PBEsol on rescaled r²SCAN geometries run on Al in Fm-3m, N-S pair (interstitial N and S off-centre on a vacant Al site), 108-site supercell, 3.49 Å apart, sharing 1 host neighbour, N beside 4 Al, S beside 3 Al (remark: not checked against measurements; takes r2SCAN's k-mesh correction, which is too large for this functional; may include binding to the vacancy beside S) finished: binding energy E_b (positive values indicate an attractive interaction) = 0.108 eV
r²SCAN+rVV10 run on free-standing h-BN monolayer with one hexagonal ring removed and its 6 rim atoms each terminated with one H, plus one Cd adatom (remark: this method missed its lab check) finished: E_b at the lowest-energy site, relative to the free atom (positive = bound) = 0.19 eV, transition-state energy relative to the isolated atom, for passage through the sheet = 1.68 eV, lowest-energy-site energy with respect to bulk cadmium = 1.13 eV, transition-state energy for passing through the sheet, relative to bulk Cd = 3.01 eV, ΔE_min (ref. adatom on pristine sheet) = -0.02 eV, transition-state energy for passing through the sheet, relative to an adatom on the pristine sheet = 1.85 eV
rev-vdW-DF2 on r²SCAN+rVV10 geometries run on Zn adatom on substrate-free graphene with a 5/7-ring tilt grain boundary of misorientation 21.8° (remark: the same calculation in r2SCAN+rVV10 missed its lab check) finished: E_b at the lowest-energy site, relative to the free atom (positive = bound) = 0.13 eV, transition-state energy relative to the isolated atom, for passage through the sheet = 7.04 eV, ΔE_min (ref. adatom on pristine sheet) = 0.00 eV, transition-state energy for passing through the sheet, relative to an adatom on the pristine sheet = 7.16 eV
RPBE-D3(0) on r²SCAN+rVV10 geometries run on one Se atom on free-standing graphene with a six-atom hole (one ring) (remark: barely checked against measurements) finished: binding energy E_b at the lowest-energy site (with respect to the isolated atom, positive for binding) = 6.70 eV